{"compound": "alpha-alumina", "system": "Co incorporated on the Al sublattice, charge +1, spin 1/2, about C3 symmetry", "method": "PBEsol on HSE06 geometries", "net spin on all the Al atoms [electrons]": 0.01, "net spin on all the Co atoms [electrons]": 0.75, "net spin on all the O atoms [electrons]": 0.23}
{"compound": "AlN (aluminum nitride)", "system": "complex formed by Ge incorporated on the Al sublattice and Mg incorporated on the Al sublattice, charge +1, spin 1/2, about Cs symmetry", "method": "DD-PBE0 on HSE06 geometries", "net spin on all the Al atoms [electrons]": -0.01, "net spin on all the Ge atoms [electrons]": 0.00, "net spin on all the Mg atoms [electrons]": 0.03, "net spin on all the N atoms [electrons]": 0.98}
{"compound": "sinoite (disilicon dinitride oxide)", "system": "complex formed by Al incorporated on the Si sublattice and F incorporated on the O sublattice, charge -1, spin 1/2, about C1 symmetry", "method": "DD-PBE0 on HSE06 geometries", "remark": "this charge is never the stable one", "net spin on all the Al atoms [electrons]": 0.12, "net spin on all the F atoms [electrons]": 0.15, "net spin on all the N atoms [electrons]": 0.21, "net spin on all the O atoms [electrons]": 0.03, "net spin on all the Si atoms [electrons]": 0.48}
{"compound": "4H-SiC", "space_group": "P63mc", "system": "Al on Si's site next to F on C's site, 4H polytype, charge +1, spin 1/2, on the hexagonal site of Si and the quasi-cubic site of C, about Cs symmetry", "method": "r2SCAN on HSE06 geometries", "remark": "this charge is never the stable one", "net spin on all the Al atoms [electrons]": 0.02, "net spin on all the C atoms [electrons]": 0.19, "net spin on all the F atoms [electrons]": 0.12, "net spin on all the Si atoms [electrons]": 0.67}
{"compound": "monoclinic ZrO2", "space_group": "P21/c", "system": "Al on Zr's site next to La on Zr's site, charge -1, spin 1/2, about C1 symmetry", "method": "PBEsol on HSE06 geometries", "remark": "this charge is never the stable one", "net spin on all the Al atoms [electrons]": 0.00, "net spin on all the La atoms [electrons]": 0.02, "net spin on all the O atoms [electrons]": 1.00, "net spin on all the Zr atoms [electrons]": -0.01}
{"compound": "monoclinic HfO2", "space_group": "P21/c", "system": "Al on Hf's site next to Sc on Hf's site, charge -1, spin 1/2, about C1 symmetry", "method": "r2SCAN on HSE06 geometries", "remark": "this charge is never the stable one", "net spin on all the Al atoms [electrons]": -0.01, "net spin on all the Hf atoms [electrons]": -0.02, "net spin on all the O atoms [electrons]": 1.02, "net spin on all the Sc atoms [electrons]": 0.01}
{"compound": "GaN (gallium nitride)", "system": "complex formed by Al incorporated on the Ga sublattice and Li incorporated on the Ga sublattice, charge -1, spin 1/2, about C1 symmetry", "method": "HSE06", "net spin on all the Al atoms [electrons]": 0.00, "net spin on all the Ga atoms [electrons]": -0.02, "net spin on all the Li atoms [electrons]": 0.02, "net spin on all the N atoms [electrons]": 1.00}
{"compound": "cubic Y2O3", "space_group": "Ia-3", "system": "Al on Y's site next to interstitial H, charge +2, spin 1/2, on the Y site with 6 O at a mean 2.28 Å, about C1 symmetry", "method": "DD-PBE0 on HSE06 geometries", "net spin on all the Al atoms [electrons]": -0.01, "net spin on all the H atoms [electrons]": 0.00, "net spin on all the O atoms [electrons]": 1.03, "net spin on all the Y atoms [electrons]": -0.03}
{"compound": "rutile tin dioxide", "space_group": "#136", "system": "complex formed by Al incorporated on the Sn sublattice and N incorporated on the O sublattice, charge -1, spin 1/2, about C2v symmetry", "method": "DD-PBE0 on HSE06 geometries", "net spin on all the Al atoms [electrons]": -0.01, "net spin on all the N atoms [electrons]": 0.94, "net spin on all the O atoms [electrons]": 0.08, "net spin on all the Sn atoms [electrons]": -0.01}
{"compound": "h-BN", "space_group": "P63/mmc", "system": "Al on B's site next to Be on B's site, at the measured lattice, charge 0, spin 1/2, about C1 symmetry", "method": "PBEsol on HSE06 geometries", "net spin on all the Al atoms [electrons]": 0.01, "net spin on all the B atoms [electrons]": 0.04, "net spin on all the Be atoms [electrons]": 0.01, "net spin on all the N atoms [electrons]": 0.94}
{"compound": "HfZrO4", "space_group": "Pc", "system": "Al on Zr's site next to C on O's site, polar orthorhombic phase, Hf and Zr in alternate (001) planes, charge 0, spin 1/2, on the O site with 1 Hf and 2 Zr at a mean 2.11 Å, about C1 symmetry", "method": "DD-PBE0 on HSE06 geometries", "net spin on all the Al atoms [electrons]": 0.01, "net spin on all the C atoms [electrons]": 0.75, "net spin on all the Hf atoms [electrons]": 0.01, "net spin on all the O atoms [electrons]": 0.20, "net spin on all the Zr atoms [electrons]": 0.02}